When the dissociation step Mo(NH<sub>3</sub>)F<sub>3</sub>(ad) → MoF<sub>3</sub>(ad) + NH<sub>3</sub>(ad) on β-Mo<sub>2</sub>N(001) with mixed Mo/N termination is calculated with RPBE//rev-vdW-DF2 (remark: this method puts whole depositions too far uphill; the program warned about an electronic state), the ΔE<sub>rxn</sub> (species adsorbed separately) is -0.05 eV.
We ran r2SCAN+rVV10 on the polar Pca2₁ phase of ZrO<sub>2</sub> with 18.8 cat.% Fe and compensating vacancies on 4.69% of O sites (stress-free, one quasi-random Zr26Fe6O61 cell, uniform polarization reversal with oxygen crossing the cation planes, through Pbcm) and found that its transition-state cell volume normalised by the number of cation sites is 32.52 Å³ and its calculated band gap (at the transition state) is 1.5 eV.
When decomposition of surface-bound RuF₃ to RuF₂* and F* on Ru/Si-terminated CsCl-type RuSi (110) is calculated with harmonic transition-state theory on r2SCAN+rVV10//rev-vdW-DF2 (remark: the same calculation in rev-vdW-DF2 missed its lab check on barriers), the lg(k<sub>fwd</sub>/s⁻¹) at 200 °C is 8.5, the lg(k<sub>fwd</sub>/s⁻¹) at 300 °C is 9.3, the lg(k<sub>fwd</sub>/s⁻¹) at 400 °C is 9.9 and the base-10 logarithm of the per-site reverse rate constant in s⁻¹ at 300 °C and unit coverages is 5.7.
When L12 Rh<sub>3</sub>Hf (averaged over orientations, single crystal with fully diffuse surfaces) is calculated with RPBE + a Boltzmann size-effect model (remark: not checked against measurements; its bulk resistivity comes from a calculation that missed its lab check), the electrical resistivity as a 5 nm thin film at 295 K is 21.3 uOhm cm, the electrical resistivity as a 10 nm thin film at 295 K is 17.3 uOhm cm, the electrical resistivity as a 20 nm thin film at 295 K is 15.3 uOhm cm and the electrical resistivity as a 50 nm thin film at 295 K is 14.1 uOhm cm.
When the removal of one surface atom as SiF4(g) on Si(100)-p(2×2) + 8.5 F/nm², adsorbed on the bare buckled-dimer surface (1.18 nm² cell) is calculated with r2SCAN+rVV10 (remark: not checked against measurements; a rebuilt layer, which a real surface needn't reach; an upper bound), the energy required for removal at the least strongly held site found, any ligands being taken from the surface is 3.40 eV.
We ran r2SCAN with spin–orbit coupling on tetragonal Ru<sub>2</sub>CaP<sub>2</sub> [I4/mmm] (r2SCAN structure) and found that its ρ₀λ product along a (constant mean free path approximation) is 21.6 ×10⁻¹⁶ Ω m², its (ρ₀λ)_c, constant mean free path is 14.5 ×10⁻¹⁶ Ω m² and its ρλ (constant λ, from direction-averaged σ) is 18.6 ×10⁻¹⁶ Ω m².
When the gas-phase ion-pair formation e⁻ + GeH2I2 → GeHI2⁺ + H⁻ + e⁻ is calculated with r2SCAN-D4//ωB97X-D3(BJ) (remark: not checked against measurements), the thermodynamic energy threshold E<sub>thr</sub> at 0 K is 10.06 eV.
When titanium-deficient F-doped rutile TiO<sub>2</sub> (4 O-site F and 1 Ti vacancy in 16 f.u.) (lowest arrangement found, stress-free, space group P1, the ideal rutile cell's axes a ≤ b) is calculated with DFT (PBEsol) (remark: the same calculation in r2SCAN+rVV10 missed its lab check; the cell is polar, so this may be a frozen ferroelectric's response; undoped rutile TiO2 comes out much too soft), the a-axis soft-mode frequency is 53 1/cm, the soft phonon frequency for polarization along b is 53 1/cm, the soft-mode frequency ω<sub>s</sub> in the c direction is 53 1/cm, the proportion of the ionic dielectric response along a arising from the soft phonon is 0.29, the ratio of the soft-mode dielectric strength to the ionic permittivity along b is 0.47 and the fraction of the c-axis ionic permittivity due to the soft mode is 0.10.
We ran hybrid DFT (HSE06) on polar orthorhombic (Pca21) ZrO2 with Ge on 6.25% of the cation sites (stress-free, one quasi-random Zr30Ge2O64 cell, single domain, axis 1 the long one and 3 along the polarization as counted from fluorite) (remark: not checked against measurements) and found that its elastic stiffness C<sub>11</sub> is 267 GPa, its elastic stiffness C<sub>22</sub> is 382 GPa, its elastic stiffness C<sub>33</sub> is 388 GPa, its elastic stiffness C<sub>23</sub> is 133 GPa, its elastic stiffness C<sub>13</sub> is 76 GPa and its elastic stiffness C<sub>12</sub> is 106 GPa.
When one Re atom on free-standing graphene with a 21.8° tilt boundary of pentagons and heptagons is calculated with rev-vdW-DF2 on r2SCAN+rVV10 geometries (remark: the same calculation in r2SCAN+rVV10 missed its lab check; a second code binds it more weakly), the E<sub>b</sub> at the lowest-energy site, relative to the free atom (positive = bound) is 0.38 eV and the energy at the penetration transition state, referenced to the free atom is 1.76 eV.
When an H atom (neighbours Zn at 1.58 Å (which has 3 O), Zn at 1.74 Å (4 O); nearest O at 2.48 and 2.63 Å) at interstitial H (charge -1; as H on metal; nearest metals Zn at 1.6 Å, Zn at 1.7 Å, Zn at 3.0 Å, Ga at 3.1 Å and Zn at 3.2 Å) in amorphous InGaZnO<sub>4</sub> is calculated with DFT (r2SCAN) (remark: such values missed their lab check, which had only other elements; a learned potential made the glass; usually not the lowest form at this charge), the ²H quadrupole coupling C_Q (eQV_zz/h) is 0.078 MHz and the quadrupolar asymmetry parameter η<sub>Q</sub> is 0.27.
We ran HSE06-D3//r2SCAN+rVV10 on AlMe3 adsorbed on a free monolayer of MoSe2 (coverage 0.66 per nm², intact) (remark: not checked against measurements) and found that its E<sub>ad</sub> with ½ E(Al2Me6) as the gas-phase reference is -0.29 eV.
We ran PBEsol (partly with r2SCAN force constants) + Boltzmann transport (3- and 4-phonon and isotope scattering) on Ge (300 K, relaxation-time approximation) (remark: the host's gap nearly or wholly closes in this functional) and found that its cutoff phonon mean free path for 10% accumulation of κ<sub>lat</sub> is 25 nm, its cutoff phonon mean free path for 50% accumulation of κ<sub>lat</sub> is 410 nm and its cutoff phonon mean free path for 90% accumulation of κ<sub>lat</sub> is 8900 nm.
We ran r2SCAN+rVV10 on the Al_3 cluster on a 1T-PtSe<sub>2</sub> monolayer (lowest form found, unreacted with the surface) (remark: this method missed its lab check; rests on an intact structure that is metastable against reacting with the surface) and found that its E<sub>b</sub>/n relative to isolated adatoms (positive = attractive) is 0.33 eV, its detachment energy of one atom to an isolated adatom is 0.80 eV, its formation energy per atom relative to the bulk metal is 1.39 eV and its average binding energy per atom of the supported cluster, free-atom reference (positive = bound) is 2.35 eV.
We ran HSE06 ΔSCF on a Si atom (bonded to 1 O at 1.64 Å and 3 Si at 2.31 to 2.34 Å; 2.4 Å into the Si0.75Ge0.25 from the interface) in a stack of Si<sub>0.75</sub>Ge<sub>0.25</sub>(001)/SiO<sub>2</sub> heterostructure with the Si<sub>0.75</sub>Ge<sub>0.25</sub> epitaxially strained to Si (remark: atoms' shifts narrowly missed their lab check; one small model of the interface; the alloy is an ordered stand-in; the frozen core made Si's shifts 12% too large in test molecules) and found that its silicon 2p binding energy minus its average over the interior of the Si<sub>0.75</sub>Ge<sub>0.25</sub> is 0.48 eV.
When the gas-phase reaction MoH2Cp2 + Si(OH)2(OSiH3)2 → MoH(OSi(OH)(OSiH3)2)Cp2 + H2 (second reactant: a molecular model of a geminal silanol; surface modeled: silica) is calculated with ωB97X-D3(BJ), the ΔS<sub>r</sub>(T = 298 K, P = 1 bar) is -88.1 J/(mol K) and the ΔZPE_rxn is -14.2 kJ/mol.